Simulation summary

1. tetragonal InNi2Ti2 (P4_2/mnm, #136): r2SCAN density 7.40 g/cm³, energy above competing phases -68 meV/atom, cohesive energy 4.66 eV/atom, states at Fermi level 0.63 per eV per atom
2. monoclinic SSiTe (P2_1/c, #14): the RPA on parting layers (on PBEsol's orbitals, with r2SCAN+D4's spacing and relaxation) exfoliation energy by the RPA 11.1 meV/Å²
3. V2AlB6 (P6/mmm): r2SCAN bulk modulus 249 GPa
4. tetragonal Cu5Er4P7 (1 0 1) surface (I-42m, #121): r2SCAN work function 4.22 eV
5. rhombohedral AsHf2Te2 (R-3m, #166): r2SCAN+D4 density 8.73 g/cm³, energy above competing phases -5 meV/atom, states at Fermi level 0.28 per eV per atom
6. TaNb4C5 (Immm): r2SCAN density 9.06 g/cm³, energy above competing phases 12 meV/atom, cohesive energy 7.82 eV/atom, states at Fermi level 0.35 per eV per atom
7. tetragonal As2CaPd4 (2 1 1) surface (P4_2/mnm, #136): r2SCAN work function 4.38 eV
8. tetragonal As4MgSi2Zn (I-4, #82): r2SCAN+rVV10 magnetic moment 0.00 μB/atom
9. monoclinic SSe3V2 (Pm, #6): r2SCAN+rVV10 barrier to sliding 3.38 meV/Å², barrier to sliding, at the harder gap if there are two 3.38 meV/Å²
10. cubic CdGeLi2 (Fm-3m, #225): r2SCAN+rVV10 elongation of the equilibrium shape 1, flatness of the equilibrium shape 1, mean surface energy of the equilibrium shape 0.717 J/m², formation energy of a 5 nm particle -0.159 eV per atom, sphericity of the equilibrium shape 0.94
11. Li7Mn16O32 (P1): r2SCAN+U formation energy -2.03 eV/atom
12. rhombohedral Ba2ClCuO2 (R-3m, #166): HSE06 calculated least direct gap 3.89 eV, calculated band gap with spin-orbit coupling 3.87 eV
13. tetragonal Ag5CdMg4 (1 0 3) surface (P4/mmm, #123): r2SCAN work function 3.98 eV
14. tetragonal CaCu2Sn2 (1 0 3) surface (P4/nmm, #129): r2SCAN work function 4.10 eV
15. monoclinic Li4O8Zr3 (P2/c, #13): r2SCAN+rVV10 shear modulus 68 GPa, Young's modulus 172 GPa
16. tetragonal As16In8Mg4RuSn3 (I-4m2, #119): r2SCAN+rVV10 bulk modulus 59 GPa
17. TmMnGe (Pnma), neutral Mn vacancy, Mn-rich: r2SCAN formation energy 1.15 eV
18. orthorhombic BaRhZn3 (Imma, #74): r2SCAN+rVV10 formation energy -0.37 eV/atom
19. orthorhombic CaCrO4·H2O (Pbca, #61): PBE0 formation energy -1.81 eV/atom
20. hexagonal B6Cr2Li (P6/mmm, #191): r2SCAN density 3.94 g/cm³, energy above competing phases 57 meV/atom, cohesive energy 5.38 eV/atom, states at Fermi level 0.18 per eV per atom
21. orthorhombic O7Sn2Sr3 (Cmcm, #63): r2SCAN density 5.97 g/cm³, energy above competing phases 1 meV/atom, cohesive energy 5.22 eV/atom
22. Be2Si2As3P (C2): HSE06 calculated band gap 1.60 eV
23. V5Si3 (I4/mcm): PBEsol shear modulus 130 GPa, Young's modulus 323 GPa [expt.: shear modulus = 101 GPa, Young's modulus = 257 GPa (D8m)]
24. hexagonal Al2O4Ra (P6_322, #182): HSE06 calculated band gap 5.38 eV
25. Ca8Mn15NiSb16 (Cm): HSE06 calculated band gap 0.00 eV
26. rhombohedral Cd3Cu8Zr (R3m, #160): r2SCAN formation energy -0.08 eV/atom
27. cubic Li4O8Sn3 (P4_132, #213): r2SCAN volume 10.8 Å³/atom
28. orthorhombic indium tungstate: HSE06 calculated least direct gap 6.18 eV
29. orthorhombic GdNaO4Ti (Pbcm, #57): r2SCAN+U magnetic moment 0.00 μB/atom
30. cubic FeSi (iron monosilicide) (Pm-3m, #221), species: Si: r2SCAN energy given off on taking up solid Si 0.30 eV per Si atom, mass that the first step takes up as Si 33.5 %
31. hexagonal AuBiCa (P6_3mc, #186): r2SCAN+rVV10 bulk modulus 60 GPa
32. monoclinic Ba2Cu2S3 (C2/m, #12), interstitial Ag atom (Ag_i): the study of a defect (r2SCAN+rVV10, against HSE06's band edges) defect's formation energy in mid-gap, under the growth that favours it 0.95 eV, interstitial's formation energy in mid-gap, from its element 0.95 eV